First-principles data

Task: estimate the rev-vdW-DF2 with HSE06 band edges result for Si on Al's site in Al8SbAs7 (F-43m) (an ordered alloy, on the 16e site with 3 As + 1 Sb neighbours at a mean 2.49 Å, with the pure elements as reservoirs) (remark: not checked against measurements).
Answer: formation energy with Fermi level in mid gap 0.97 eV and most stable charge with Fermi level in mid gap 1 e

Task: estimate the rev-vdW-DF2 with HSE06 band edges result for a Fe interstitial (Fe(i)) in AlInP2 (P-4m2) (Δμi = 0 for all elements, relative to the elemental phases) (remark: a lower state may be missing; not checked against measurements).
Answer: formation energy with Fermi level in mid gap 2.22 eV and most stable charge with Fermi level in mid gap 1 e

Task: estimate the r2SCAN+rVV10 with HSE06 band edges result for a substitutional Sc impurity at the Pb site (Sc(Pb)) in galena (PbS) (Fm-3m) (Δμi = 0 for all elements, relative to the elemental phases) (remark: not checked against measurements).
Answer: formation energy with Fermi level in mid gap -3.50 eV and most stable charge with Fermi level in mid gap 1 e

Task: estimate the rev-vdW-DF2 with HSE06 band edges result for a substitutional C impurity at the Sb site (C(Sb)) in Al2AsSb (P-4m2) (chemically ordered alloy, elemental reservoirs (Δμi = 0 for all species)) (remark: not checked against measurements).
Answer: formation energy with Fermi level in mid gap 0.84 eV and most stable charge with Fermi level in mid gap -1 e

Task: estimate the r2SCAN with HSE06 band edges result for a substitutional Se impurity at the C site (Se(C)) in B4C (Cm) (Wyckoff 2a site with 6 B neighbours, mean distance 1.74 Å, chemical potentials set to the elemental phases) (remark: not converged with the cell's size; not checked against measurements).
Answer: formation energy with Fermi level in mid gap 5.67 eV and most stable charge with Fermi level in mid gap 2 e

Task: estimate the r2SCAN with HSE06 band edges result for a Ti interstitial (Ti(i)) in ordered inverse spinel O4SnZn2 (P4122) (Δμi = 0 for all elements, relative to the elemental phases) (remark: a lower state may be missing; an unsure finite-size correction; the guest may have taken a host atom's site; not checked against measurements).
Answer: formation energy with Fermi level in mid gap -5.25 eV and most stable charge with Fermi level in mid gap 4 e

Q: What does r2SCAN with HSE06 band edges give for W on Mg's site in MgAl2O4 spinel (Fd-3m) (with the pure elements as reservoirs) (remark: not checked against measurements)?
A: The formation energy with Fermi level in mid gap is 6.20 eV and the most stable charge with Fermi level in mid gap is 2 e.

Q: What does HSE give for interstitial Cu in MgZnSe2 (P-4m2) (an ordered alloy, with the pure elements as reservoirs) (remark: a lower state may be missing; not checked against measurements)?
A: The formation energy with Fermi level in mid gap is 0.71 eV, the most stable charge with Fermi level in mid gap is 1 e and the formation energy with Fermi level at valence band top (charge +1) is -0.76 eV.

Task: estimate the HSE result for a H interstitial (H(i)) in CdMg3Te4 (P-43m) (chemically ordered alloy, elemental reservoirs (Δμi = 0 for all species)) (remark: a lower state may be missing; not checked against measurements).
Answer: formation energy with Fermi level in mid gap 1.32 eV, most stable charge with Fermi level in mid gap 1 e, formation energy with Fermi level at valence band top (charge +1) -0.06 eV and formation energy with Fermi level at valence band top (charge -1) 2.83 eV

Q: What does r2SCAN with HSE06 band edges give for a substitutional Ir impurity at the Al site (Ir(Al)) in Al7GaN8 (Cm) (chemically ordered alloy, 4b position with a first shell of 4 N at a mean radius of 1.89 Å, each μ fixed at its elemental-phase value) (remark: not checked against measurements)?
A: The formation energy with Fermi level in mid gap is 7.79 eV and the most stable charge with Fermi level in mid gap is 0.00 e.

Q: What does r2SCAN+rVV10 with HSE06 band edges give for a Pt interstitial (Pt(i)) in AsIn4P3 (P-43m) (chemically ordered alloy, elemental reservoirs (Δμi = 0 for all species)) (remark: a lower state may be missing; not checked against measurements)?
A: The formation energy with Fermi level in mid gap is 1.39 eV and the most stable charge with Fermi level in mid gap is 0.00 e.

Task: estimate the r2SCAN+rVV10 with HSE06 band edges result for a substitutional Er impurity at the Cd site (Er(Cd)) in cubic CdTe (Δμi = 0 for all elements, relative to the elemental phases) (remark: the guest's 4f shell is frozen; not checked against measurements).
Answer: formation energy with Fermi level in mid gap -1.76 eV and most stable charge with Fermi level in mid gap 1 e

Q: What does r2SCAN with HSE06 band edges give for Sb on Al's site in InAl3P4 (P-43m) (an ordered alloy, with the pure elements as reservoirs) (remark: not checked against measurements)?
A: The formation energy with Fermi level in mid gap is 3.08 eV and the most stable charge with Fermi level in mid gap is 1 e.

Q: What does r2SCAN+rVV10 with HSE06 band edges give for a substitutional Li impurity at the Ga site (Li(Ga)) in AlGaSb2 (P-4m2) (chemically ordered alloy, elemental reservoirs (Δμi = 0 for all species)) (remark: not checked against measurements)?
A: The formation energy with Fermi level in mid gap is 0.58 eV and the most stable charge with Fermi level in mid gap is -2 e.

Q: What does HSE give for a substitutional Ba impurity at the Sb site (Ba(Sb)) in rhombohedral Sb2Te3 (R-3m) (Δμi = 0 for all elements, relative to the elemental phases) (remark: an unsure finite-size correction; not checked against measurements)?
A: The formation energy with Fermi level in mid gap is -3.07 eV, the most stable charge with Fermi level in mid gap is -1 e and the formation energy with Fermi level at valence band top (charge -1) is -2.83 eV.

Q: What does HSE give for a Pd interstitial (Pd(i)) in AlAs8Ga7 (F-43m) (chemically ordered alloy, elemental reservoirs (Δμi = 0 for all species)) (remark: a lower state may be missing; a hybrid suits this metal reservoir poorly; not checked against measurements)?
A: The formation energy with Fermi level in mid gap is 0.82 eV, the most stable charge with Fermi level in mid gap is 0.00 e and the formation energy with Fermi level at valence band top (charge 0) is 0.82 eV.

Task: estimate the r2SCAN with HSE06 band edges result for a substitutional Pt impurity at the La site (Pt(La)) in hexagonal La2O3 (Δμi = 0 for all elements, relative to the elemental phases) (remark: not checked against measurements).
Answer: formation energy with Fermi level in mid gap 8.00 eV and most stable charge with Fermi level in mid gap -1 e

Q: What does HSE give for a substitutional F impurity at the N site (F(N)) in sinoite (N2OSi2) (Δμi = 0 for all elements, relative to the elemental phases) (remark: not checked against measurements)?
A: The formation energy with Fermi level in mid gap is 1.48 eV and the formation energy with Fermi level at valence band top (charge 0) is 1.48 eV.

Q: What does r2SCAN+rVV10 with HSE06 band edges give for Cl on S's site in Ge4SeS3 (P-1) (an ordered alloy, on the 2i site with 3 Ge neighbours at a mean 2.44 Å, with the pure elements as reservoirs) (remark: not checked against measurements)?
A: The formation energy with Fermi level in mid gap is 0.01 eV and the most stable charge with Fermi level in mid gap is 1 e.

Task: estimate the HSE result for Sr on Sb's site in orthorhombic Sb2Se3 (Pnma) (on the 4c site with 6 Se neighbours at a mean 2.95 Å, with the pure elements as reservoirs) (remark: not checked against measurements).
Answer: formation energy with Fermi level in mid gap -3.66 eV, most stable charge with Fermi level in mid gap -1 e, formation energy with Fermi level at valence band top (charge +1) -3.69 eV and formation energy with Fermi level at valence band top (charge -1) -2.94 eV

Q: What does r2SCAN with HSE06 band edges give for a substitutional Ir impurity at the Al site (Ir(Al)) in Al3GaP4 (P-43m) (chemically ordered alloy, elemental reservoirs (Δμi = 0 for all species)) (remark: not checked against measurements)?
A: The formation energy with Fermi level in mid gap is 2.64 eV and the most stable charge with Fermi level in mid gap is 0.00 e.

Q: What does rev-vdW-DF2 with HSE06 band edges give for interstitial Pd in tetragonal PbTiO3 (P4mm) (with the pure elements as reservoirs) (remark: a lower state may be missing; not checked against measurements)?
A: The formation energy with Fermi level in mid gap is 2.56 eV and the most stable charge with Fermi level in mid gap is 2 e.

Task: estimate the HSE result for Co on Al's site in Al7BN8 (Cm) (an ordered alloy, on the 4b site with 4 N neighbours at a mean 1.90 Å, with the pure elements as reservoirs) (remark: a hybrid suits this metal reservoir poorly; not checked against measurements).
Answer: formation energy with Fermi level in mid gap 3.15 eV, most stable charge with Fermi level in mid gap -1 e, formation energy with Fermi level at valence band top (charge +3) 1.25 eV, formation energy with Fermi level at valence band top (charge +2) 1.71 eV, formation energy with Fermi level at valence band top (charge 0) 3.73 eV and formation energy with Fermi level at valence band top (charge -1) 5.68 eV

Q: What does rev-vdW-DF2 with HSE06 band edges give for a K interstitial (K(i)) in BN (F-43m) (Δμi = 0 for all elements, relative to the elemental phases) (remark: a lower state may be missing; not converged with the cell's size; not checked against measurements)?
A: The formation energy with Fermi level in mid gap is 22.30 eV and the most stable charge with Fermi level in mid gap is 1 e.

Q: What does r2SCAN with HSE06 band edges give for a substitutional Nb impurity at the Zn site (Nb(Zn)) in zincblende SeZn (Δμi = 0 for all elements, relative to the elemental phases) (remark: not checked against measurements)?
A: The formation energy with Fermi level in mid gap is 1.48 eV and the most stable charge with Fermi level in mid gap is 1 e.

Task: estimate the r2SCAN+rVV10 with HSE06 band edges result for a substitutional Li impurity at the Bi site (Li(Bi)) in BiSbTe3 (P2/m) (chemically ordered alloy, elemental reservoirs (Δμi = 0 for all species)) (remark: an unsure finite-size correction; not checked against measurements).
Answer: formation energy with Fermi level in mid gap -1.13 eV and most stable charge with Fermi level in mid gap -2 e

Task: estimate the rev-vdW-DF2 with HSE06 band edges result for a Ti interstitial (Ti(i)) in Ge4SSe3 (P-1) (chemically ordered alloy, elemental reservoirs (Δμi = 0 for all species)) (remark: a lower state may be missing; not checked against measurements).
Answer: formation energy with Fermi level in mid gap 0.50 eV and most stable charge with Fermi level in mid gap 2 e

Q: What does HSE give for a substitutional Sb impurity at the Pb site (Sb(Pb)) in O6Pb2TiZr (R3m) (Wyckoff 3a site with 9 O neighbours, mean distance 2.77 Å, chemical potentials set to the elemental phases) (remark: not checked against measurements)?
A: The formation energy with Fermi level in mid gap is 0.07 eV.

Task: estimate the r2SCAN with HSE06 band edges result for a substitutional Mo impurity at the Zn site (Mo(Zn)) in MgO2Zn (Pmc21) (chemically ordered alloy, elemental reservoirs (Δμi = 0 for all species)) (remark: an unsure finite-size correction; not checked against measurements).
Answer: formation energy with Fermi level in mid gap 0.12 eV and most stable charge with Fermi level in mid gap 2 e

Task: estimate the HSE result for Be on Ga's site in zinc-blende GaSb (F-43m) (with the pure elements as reservoirs) (remark: an unsure finite-size correction; not checked against measurements).
Answer: formation energy with Fermi level in mid gap 0.34 eV, most stable charge with Fermi level in mid gap -1 e and formation energy with Fermi level at valence band top (charge -1) 0.78 eV

Q: What does rev-vdW-DF2 with HSE06 band edges give for a substitutional Ge impurity at the Mg site (Ge(Mg)) in MgSe8Zn7 (F-43m) (chemically ordered alloy, elemental reservoirs (Δμi = 0 for all species)) (remark: not checked against measurements)?
A: The formation energy with Fermi level in mid gap is 2.95 eV and the most stable charge with Fermi level in mid gap is 1 e.

Task: estimate the HSE result for an Ar interstitial (Ar(i)) in hafnon (HfO4Si) (Δμi = 0 for all elements, relative to the elemental phases) (remark: a lower state may be missing; not checked against measurements).
Answer: formation energy with Fermi level in mid gap 8.08 eV, most stable charge with Fermi level in mid gap 0.00 e, formation energy with Fermi level at valence band top (charge 0) 8.08 eV and formation energy with Fermi level at valence band top (charge -2) 19.98 eV